Computed values

The reaction Te-O + HF → Te-F + H-O of one molecule with one Te-O bond in TeO$_{2}$ (amorphous) (initial structure without the molecule, one site selected for a low TS, d(Te–O) = 2.22 Å, ∠Te–O–Te = 132°, neighbors: 4 O (attacked Te), 2 Te (leaving O)) was studied in r2SCAN+rVV10 (remark: a learned potential made the glass), where its atoms-in-molecules (AIM) charge on the Te undergoing attack equals 2.29 e and its Bader charge on the leaving O atom equals -1.19 e.